Relaxed structures from a DFT study of SiHMe3 adsorbed on bare wurtzite ZnO(10-10)

They can include metastable forms and reference structures, such as a clean host or a free molecule. Learned potentials proposed many of the starting structures, and made any amorphous part.

A slab (C3H10O64SiZn64), relaxed in r2SCAN+rVV10 with the first 64 atoms held:
142
Lattice="12.9027 0 0 0 10.3924 0 0 0 30" pbc="T T F"
O 1.611 1.972 5
O 4.837 1.972 5
O 8.062 1.972 5
O 11.288 1.972 5
O 1.611 7.168 5
O 4.837 7.168 5
O 8.062 7.168 5
O 11.288 7.168 5
Zn 1.607 0.163 5.344
Zn 4.833 0.163 5.344
Zn 8.059 0.163 5.344
Zn 11.284 0.163 5.344
Zn 1.607 5.359 5.344
Zn 4.833 5.359 5.344
Zn 8.059 5.359 5.344
Zn 11.284 5.359 5.344
Zn 3.224 2.578 5.815
Zn 6.45 2.578 5.815
Zn 9.675 2.578 5.815
Zn 12.901 2.578 5.815
Zn 3.224 7.774 5.815
Zn 6.45 7.774 5.815
Zn 9.675 7.774 5.815
Zn 12.901 7.774 5.815
O 3.22 4.541 5.964
O 6.446 4.541 5.964
O 9.671 4.541 5.964
O 12.897 4.541 5.964
O 3.22 9.737 5.964
O 6.446 9.737 5.964
O 9.671 9.737 5.964
O 12.897 9.737 5.964
O 0.003 1.941 7.765
O 3.228 1.941 7.765
O 6.454 1.941 7.765
O 9.68 1.941 7.765
O 0.003 7.137 7.765
O 3.228 7.137 7.765
O 6.454 7.137 7.765
O 9.68 7.137 7.765
Zn -0.001 5.179 7.878
Zn 3.225 5.179 7.878
Zn 6.45 5.179 7.878
Zn 9.676 5.179 7.878
Zn -0.001 10.376 7.878
Zn 3.225 10.376 7.878
Zn 6.45 10.376 7.878
Zn 9.676 10.376 7.878
Zn 1.616 2.556 8.675
Zn 4.841 2.556 8.675
Zn 8.067 2.556 8.675
Zn 11.293 2.556 8.675
Zn 1.616 7.752 8.675
Zn 4.841 7.752 8.675
Zn 8.067 7.752 8.675
Zn 11.293 7.752 8.675
O 1.612 4.53 8.758
O 4.838 4.53 8.758
O 8.064 4.53 8.758
O 11.289 4.53 8.758
O 1.612 9.726 8.758
O 4.838 9.726 8.758
O 8.064 9.726 8.758
O 11.289 9.726 8.758
O 1.614 1.927 10.55
O 4.831 1.936 10.561
O 8.062 1.933 10.561
O 11.299 1.935 10.561
Zn 1.61 5.153 10.639
Zn 4.842 5.151 10.64
Zn 8.067 5.153 10.642
Zn 11.29 5.151 10.642
O 1.612 7.129 10.557
O 4.844 7.127 10.557
O 8.067 7.129 10.56
O 11.29 7.127 10.558
Zn 1.61 10.35 10.639
Zn 4.837 10.357 10.639
Zn 8.065 10.351 10.643
Zn 11.296 10.354 10.643
Zn 6.444 2.58 11.441
Zn 9.681 2.578 11.434
Zn -0.001 7.772 11.439
Zn 3.228 7.767 11.434
Zn 6.454 7.779 11.437
Zn 9.68 7.78 11.437
Zn 0.018 2.582 11.453
Zn 3.211 2.587 11.454
O 3.227 4.546 11.542
O 3.226 9.727 11.548
O 0 4.542 11.551
O 6.455 4.539 11.553
O 9.678 4.537 11.556
O 0.003 9.73 11.562
O 6.449 9.738 11.557
O 9.68 9.738 11.557
O 0.009 1.948 13.345
O 3.21 1.953 13.34
O 3.229 7.129 13.347
O 6.45 1.945 13.355
O 9.675 1.944 13.352
O 0.002 7.126 13.351
O 6.449 7.146 13.353
O 9.682 7.143 13.353
Zn 0.019 5.152 13.5
Zn 3.218 5.152 13.487
Zn 6.446 5.178 13.498
Zn 9.684 5.177 13.502
Zn 0.01 10.383 13.505
Zn 3.217 10.386 13.471
Zn 6.45 10.375 13.501
Zn 9.682 10.374 13.506
Zn 11.298 2.763 13.95
Zn 1.615 7.951 13.949
Zn 4.828 2.744 13.991
Zn 8.063 2.773 13.957
Zn 4.832 7.967 13.955
Zn 8.067 7.961 13.961
Zn 11.3 7.961 13.961
Zn 1.61 2.694 14.171
O 1.621 4.555 14.33
O 4.838 4.57 14.317
O 8.064 4.58 14.32
O 11.295 4.569 14.323
O 1.623 9.755 14.333
O 4.826 9.776 14.328
O 8.063 9.768 14.324
O 11.298 9.767 14.328
H 1.454 1.843 15.736
H 4.383 1.132 15.907
H 4.299 2.925 16.239
C 4.074 1.916 16.612
Si 2.261 1.771 17.034
H 2.12 9.729 17.004
H 4.679 1.781 17.514
H 1.833 4.146 17.473
C 1.838 0.103 17.727
H 0.766 0.011 17.913
C 1.679 3.223 18.037
H 0.616 3.145 18.272
H 2.367 10.313 18.666
H 2.228 3.298 18.979

A slab (C3H10O64SiZn64), relaxed in r2SCAN+rVV10 with the first 64 atoms held:
142
Lattice="12.9027 0 0 0 10.3924 0 0 0 30" pbc="T T F"
O 1.611 1.972 5
O 4.837 1.972 5
O 8.062 1.972 5
O 11.288 1.972 5
O 1.611 7.168 5
O 4.837 7.168 5
O 8.062 7.168 5
O 11.288 7.168 5
Zn 1.607 0.163 5.344
Zn 4.833 0.163 5.344
Zn 8.059 0.163 5.344
Zn 11.284 0.163 5.344
Zn 1.607 5.359 5.344
Zn 4.833 5.359 5.344
Zn 8.059 5.359 5.344
Zn 11.284 5.359 5.344
Zn 3.224 2.578 5.815
Zn 6.45 2.578 5.815
Zn 9.675 2.578 5.815
Zn 12.901 2.578 5.815
Zn 3.224 7.774 5.815
Zn 6.45 7.774 5.815
Zn 9.675 7.774 5.815
Zn 12.901 7.774 5.815
O 3.22 4.541 5.964
O 6.446 4.541 5.964
O 9.671 4.541 5.964
O 12.897 4.541 5.964
O 3.22 9.737 5.964
O 6.446 9.737 5.964
O 9.671 9.737 5.964
O 12.897 9.737 5.964
O 0.003 1.941 7.765
O 3.228 1.941 7.765
O 6.454 1.941 7.765
O 9.68 1.941 7.765
O 0.003 7.137 7.765
O 3.228 7.137 7.765
O 6.454 7.137 7.765
O 9.68 7.137 7.765
Zn -0.001 5.179 7.878
Zn 3.225 5.179 7.878
Zn 6.45 5.179 7.878
Zn 9.676 5.179 7.878
Zn -0.001 10.376 7.878
Zn 3.225 10.376 7.878
Zn 6.45 10.376 7.878
Zn 9.676 10.376 7.878
Zn 1.616 2.556 8.675
Zn 4.841 2.556 8.675
Zn 8.067 2.556 8.675
Zn 11.293 2.556 8.675
Zn 1.616 7.752 8.675
Zn 4.841 7.752 8.675
Zn 8.067 7.752 8.675
Zn 11.293 7.752 8.675
O 1.612 4.53 8.758
O 4.838 4.53 8.758
O 8.064 4.53 8.758
O 11.289 4.53 8.758
O 1.612 9.726 8.758
O 4.838 9.726 8.758
O 8.064 9.726 8.758
O 11.289 9.726 8.758
O 1.614 1.927 10.55
O 4.831 1.936 10.561
O 8.062 1.933 10.561
O 11.298 1.935 10.561
Zn 1.611 5.154 10.639
Zn 4.842 5.152 10.64
Zn 8.066 5.153 10.642
Zn 11.29 5.151 10.642
O 1.613 7.129 10.557
O 4.844 7.128 10.557
O 8.066 7.129 10.56
O 11.289 7.127 10.558
Zn 1.61 10.35 10.64
Zn 4.837 10.357 10.639
Zn 8.064 10.351 10.643
Zn 11.295 10.354 10.643
Zn 6.444 2.58 11.441
Zn 9.681 2.578 11.434
Zn -0.001 7.772 11.438
Zn 3.228 7.768 11.434
Zn 6.453 7.779 11.437
Zn 9.679 7.78 11.437
Zn 0.018 2.583 11.451
Zn 3.211 2.587 11.454
O 3.227 4.546 11.543
O 3.226 9.727 11.549
O 0 4.542 11.55
O 6.454 4.539 11.554
O 9.677 4.537 11.556
O 0.003 9.73 11.561
O 6.448 9.738 11.557
O 9.679 9.738 11.556
O 0.008 1.949 13.342
O 3.21 1.954 13.34
O 3.229 7.129 13.348
O 6.45 1.945 13.356
O 9.674 1.945 13.352
O 0.002 7.126 13.351
O 6.448 7.146 13.354
O 9.681 7.143 13.352
Zn 0.019 5.152 13.5
Zn 3.218 5.152 13.488
Zn 6.445 5.178 13.499
Zn 9.684 5.178 13.502
Zn 0.009 10.383 13.504
Zn 3.217 10.387 13.472
Zn 6.449 10.375 13.502
Zn 9.681 10.374 13.505
Zn 11.297 2.763 13.948
Zn 1.615 7.952 13.949
Zn 4.828 2.744 13.992
Zn 8.062 2.774 13.958
Zn 4.832 7.968 13.957
Zn 8.066 7.961 13.961
Zn 11.299 7.961 13.96
Zn 1.609 2.695 14.169
O 1.621 4.556 14.329
O 4.837 4.569 14.318
O 8.064 4.581 14.32
O 11.295 4.569 14.322
O 1.623 9.756 14.334
O 4.825 9.777 14.329
O 8.063 9.768 14.324
O 11.298 9.768 14.327
H 1.448 1.836 15.726
H 4.37 1.135 15.926
H 4.288 2.929 16.243
C 4.059 1.924 16.624
Si 2.242 1.79 17.033
H 2.089 9.748 17.038
H 1.811 4.171 17.418
H 4.658 1.796 17.53
C 1.807 0.134 17.75
H 0.734 0.05 17.931
C 1.653 3.261 18.003
H 0.588 3.19 18.231
H 2.33 10.354 18.693
H 2.196 3.359 18.945

A slab (C3H10O64SiZn64), relaxed in r2SCAN+rVV10 with the first 64 atoms held:
142
Lattice="12.9027 0 0 0 10.3924 0 0 0 30" pbc="T T F"
O 1.611 1.972 5
O 4.837 1.972 5
O 8.062 1.972 5
O 11.288 1.972 5
O 1.611 7.168 5
O 4.837 7.168 5
O 8.062 7.168 5
O 11.288 7.168 5
Zn 1.607 0.163 5.344
Zn 4.833 0.163 5.344
Zn 8.059 0.163 5.344
Zn 11.284 0.163 5.344
Zn 1.607 5.359 5.344
Zn 4.833 5.359 5.344
Zn 8.059 5.359 5.344
Zn 11.284 5.359 5.344
Zn 3.224 2.578 5.815
Zn 6.45 2.578 5.815
Zn 9.675 2.578 5.815
Zn 12.901 2.578 5.815
Zn 3.224 7.774 5.815
Zn 6.45 7.774 5.815
Zn 9.675 7.774 5.815
Zn 12.901 7.774 5.815
O 3.22 4.541 5.964
O 6.446 4.541 5.964
O 9.671 4.541 5.964
O 12.897 4.541 5.964
O 3.22 9.737 5.964
O 6.446 9.737 5.964
O 9.671 9.737 5.964
O 12.897 9.737 5.964
O 0.003 1.941 7.765
O 3.228 1.941 7.765
O 6.454 1.941 7.765
O 9.68 1.941 7.765
O 0.003 7.137 7.765
O 3.228 7.137 7.765
O 6.454 7.137 7.765
O 9.68 7.137 7.765
Zn -0.001 5.179 7.878
Zn 3.225 5.179 7.878
Zn 6.45 5.179 7.878
Zn 9.676 5.179 7.878
Zn -0.001 10.376 7.878
Zn 3.225 10.376 7.878
Zn 6.45 10.376 7.878
Zn 9.676 10.376 7.878
Zn 1.616 2.556 8.675
Zn 4.841 2.556 8.675
Zn 8.067 2.556 8.675
Zn 11.293 2.556 8.675
Zn 1.616 7.752 8.675
Zn 4.841 7.752 8.675
Zn 8.067 7.752 8.675
Zn 11.293 7.752 8.675
O 1.612 4.53 8.758
O 4.838 4.53 8.758
O 8.064 4.53 8.758
O 11.289 4.53 8.758
O 1.612 9.726 8.758
O 4.838 9.726 8.758
O 8.064 9.726 8.758
O 11.289 9.726 8.758
O 1.614 1.933 10.56
O 4.836 1.931 10.557
O 8.068 1.932 10.557
O 11.294 1.931 10.558
Zn 1.614 5.155 10.643
Zn 4.841 5.162 10.639
Zn 8.068 5.154 10.639
Zn 11.286 5.158 10.643
O 1.618 7.129 10.561
O 4.849 7.133 10.561
O 8.066 7.123 10.55
O 11.284 7.131 10.561
Zn 1.612 10.349 10.642
Zn 4.836 10.347 10.64
Zn 8.068 10.349 10.639
Zn 11.291 10.347 10.642
Zn 0.001 2.584 11.437
Zn 3.227 2.583 11.437
Zn 6.451 2.571 11.433
Zn 9.681 2.575 11.438
Zn -0.001 7.774 11.434
Zn 3.236 7.776 11.441
O 6.452 4.53 11.548
Zn 6.469 7.783 11.455
Zn 9.662 7.779 11.452
O 6.452 9.742 11.543
O -0.001 4.542 11.556
O 3.23 4.541 11.557
O 9.676 4.533 11.56
O 0.001 9.733 11.556
O 3.224 9.735 11.554
O 9.679 9.738 11.55
O 6.45 1.932 13.347
O 6.47 7.15 13.341
O 9.672 7.145 13.344
O 9.678 1.929 13.35
O 12.901 1.947 13.352
O 3.231 1.95 13.354
O 0.005 7.141 13.352
O 3.23 7.141 13.356
Zn 3.23 5.179 13.502
Zn 6.461 5.191 13.47
Zn 9.67 5.187 13.503
Zn 12.9 5.178 13.506
Zn 6.461 10.348 13.488
Zn 9.66 10.348 13.5
Zn 3.234 10.374 13.498
Zn 12.898 10.373 13.502
Zn 8.065 2.754 13.946
Zn 11.285 7.959 13.949
Zn 1.613 2.765 13.962
Zn 4.848 2.771 13.956
Zn 11.283 2.764 13.961
Zn 4.852 7.94 13.994
Zn 1.617 7.97 13.958
Zn 8.071 7.89 14.173
O 1.616 4.572 14.324
O 4.854 4.58 14.329
O 8.056 4.558 14.329
O 11.284 4.571 14.327
O 1.615 9.776 14.32
O 4.842 9.766 14.318
O 8.058 9.751 14.329
O 11.287 9.765 14.323
H 8.234 7.04 15.738
H 5.298 6.337 15.91
H 5.407 8.127 16.245
C 5.617 7.115 16.617
H 7.544 4.509 16.947
Si 7.428 6.941 17.035
H 5.01 6.986 17.518
H 7.877 9.301 17.538
C 7.835 5.254 17.69
H 8.906 5.146 17.871
C 8.025 8.362 18.075
H 9.088 8.269 18.303
H 7.305 5.055 18.625
H 7.479 8.416 19.02

A slab (C3H10O64SiZn64), relaxed in r2SCAN+rVV10 with the first 64 atoms held:
142
Lattice="12.9027 0 0 0 10.3924 0 0 0 30" pbc="T T F"
O 1.611 1.972 5
O 4.837 1.972 5
O 8.062 1.972 5
O 11.288 1.972 5
O 1.611 7.168 5
O 4.837 7.168 5
O 8.062 7.168 5
O 11.288 7.168 5
Zn 1.607 0.163 5.344
Zn 4.833 0.163 5.344
Zn 8.059 0.163 5.344
Zn 11.284 0.163 5.344
Zn 1.607 5.359 5.344
Zn 4.833 5.359 5.344
Zn 8.059 5.359 5.344
Zn 11.284 5.359 5.344
Zn 3.224 2.578 5.815
Zn 6.45 2.578 5.815
Zn 9.675 2.578 5.815
Zn 12.901 2.578 5.815
Zn 3.224 7.774 5.815
Zn 6.45 7.774 5.815
Zn 9.675 7.774 5.815
Zn 12.901 7.774 5.815
O 3.22 4.541 5.964
O 6.446 4.541 5.964
O 9.671 4.541 5.964
O 12.897 4.541 5.964
O 3.22 9.737 5.964
O 6.446 9.737 5.964
O 9.671 9.737 5.964
O 12.897 9.737 5.964
O 0.003 1.941 7.765
O 3.228 1.941 7.765
O 6.454 1.941 7.765
O 9.68 1.941 7.765
O 0.003 7.137 7.765
O 3.228 7.137 7.765
O 6.454 7.137 7.765
O 9.68 7.137 7.765
Zn -0.001 5.179 7.878
Zn 3.225 5.179 7.878
Zn 6.45 5.179 7.878
Zn 9.676 5.179 7.878
Zn -0.001 10.376 7.878
Zn 3.225 10.376 7.878
Zn 6.45 10.376 7.878
Zn 9.676 10.376 7.878
Zn 1.616 2.556 8.675
Zn 4.841 2.556 8.675
Zn 8.067 2.556 8.675
Zn 11.293 2.556 8.675
Zn 1.616 7.752 8.675
Zn 4.841 7.752 8.675
Zn 8.067 7.752 8.675
Zn 11.293 7.752 8.675
O 1.612 4.53 8.758
O 4.838 4.53 8.758
O 8.064 4.53 8.758
O 11.289 4.53 8.758
O 1.612 9.726 8.758
O 4.838 9.726 8.758
O 8.064 9.726 8.758
O 11.289 9.726 8.758
O 1.614 1.924 10.54
O 8.066 1.938 10.566
O 4.817 1.951 10.571
O 11.314 1.951 10.571
Zn 4.828 5.144 10.645
Zn 8.065 5.149 10.643
Zn 11.302 5.144 10.645
Zn 1.613 5.17 10.619
O 1.614 7.135 10.555
O 4.834 7.118 10.558
O 8.066 7.125 10.559
O 11.297 7.118 10.558
Zn 1.613 10.347 10.64
Zn 4.841 10.368 10.634
Zn 8.065 10.354 10.64
Zn 11.289 10.368 10.634
Zn 6.442 2.576 11.445
Zn 9.689 2.576 11.445
Zn 0.005 7.781 11.443
Zn 3.224 7.781 11.442
Zn 6.449 7.777 11.429
Zn 9.683 7.777 11.43
Zn 0.045 2.569 11.486
Zn 3.183 2.569 11.486
O 6.446 4.536 11.548
O 9.684 4.536 11.548
O 3.235 9.735 11.536
O 6.45 9.736 11.544
O 9.679 9.736 11.544
O 12.895 9.735 11.536
O 0.029 4.542 11.571
O 3.198 4.542 11.57
O 0.021 7.096 13.342
O 3.208 7.097 13.341
O 6.447 7.133 13.344
O 9.685 7.133 13.344
O 6.443 1.943 13.364
O 9.688 1.943 13.364
O 0.064 1.997 13.371
O 3.164 1.998 13.372
Zn 3.237 0.021 13.467
Zn 12.893 0.021 13.467
Zn 0.004 5.131 13.463
Zn 3.224 5.131 13.462
Zn 6.448 5.167 13.492
Zn 9.683 5.167 13.492
Zn 6.452 10.367 13.495
Zn 9.678 10.367 13.495
Zn 4.818 7.949 13.931
Zn 11.313 7.949 13.931
Zn 4.808 2.729 13.983
Zn 11.322 2.729 13.984
Zn 8.065 2.757 13.968
Zn 8.066 7.948 13.955
Zn 1.614 7.961 14.003
O 1.614 9.786 14.231
O 4.829 4.555 14.302
O 8.065 4.569 14.309
O 11.302 4.555 14.303
O 4.83 9.755 14.29
O 8.065 9.757 14.308
O 11.301 9.755 14.29
Zn 1.613 2.296 14.582
O 1.614 4.621 14.57
H 0.717 7.423 16.004
H 2.524 7.419 16
H 1.609 1.951 16.073
Si 1.616 5.049 16.206
C 1.62 6.927 16.385
H 4.058 4.785 16.521
H 12.076 4.792 16.519
H 0.041 3.38 17.132
H 3.186 3.372 17.127
C 0.069 4.467 17.054
C 3.161 4.46 17.053
H 1.622 7.168 17.454
H 0.04 4.878 18.067
H 3.19 4.867 18.068
